Simulation summary

cubic V₄SbSe₈ (F4̄3m), (0 0 1) slab, t_film = 5.1 Å by r2SCAN meta-GGA → work function 5.29 eV
ZrTi2V2N5 (R-3m) by GGA-PBEsol → density of states within about 0.4 eV of the Fermi level 0.561 states/eV per atom
tetragonal VTi₂Ge₂ (P4/mbm), neutral Ti on the Ge site (Ti_Ge), supercell of 30 atoms by HSE06 hybrid DFT → density of states within about 0.4 eV of the Fermi level 0.460 states/eV per atom
full-Heusler TiMn2Ge (Fm-3m), (110) surface, 6.1 Å film by PBEsol+DMFT → largest lasting moment of a d shell in the paramagnet 2.018 μB, largest instantaneous moment of a d shell 2.686 μB
WMo2VSe8 (P3m1), neutral Se vacancy (site 5 of 8), 36-atom cell by HSE03 → net spin moment of the cell 3.069 μB, largest spin moment on one atom 1.249 μB
orthorhombic TiBrI₂ (Amm2), Pb atom occupying a Ti lattice site (Pb_Ti), 1-in-8 replacement by r2SCAN+D3(BJ) → lattice constant a 6.547 Å, lattice constant b 11.99 Å, mean distance from the doped site to its 7 nearest neighbours 3.145 Å, change in volume per atom 4.289 %
SrMnZrN3 (P21/m), (110) surface, 9.0 Å film by GGA-PBEsol → mean distance to the nearest neighbour 2.003 Å, distance between the film's outermost nuclei 8.702 Å, shortest distance between two atoms 1.701 Å
Li7TaO6 (R3) by HSE06 hybrid DFT → calculated widest gap near the Fermi level 6.184 eV, calculated gap between filled and empty levels 6.184 eV